{"compound": "titanium vanadium oxide (TiV2O4)", "space_group": "Fd-3m", "method": "Meep, on r2SCAN+rVV10 with the gap of HSE06", "wire-grid extinction ratio at 193 nm [dB]": 5.0, "wire-grid transmittance at 193 nm [%]": 72}
{"compound": "SmZnPO", "space_group": "R-3m", "method": "HSE06", "density [g/cm³]": 6.30, "energy above competing phases [meV/atom]": -67}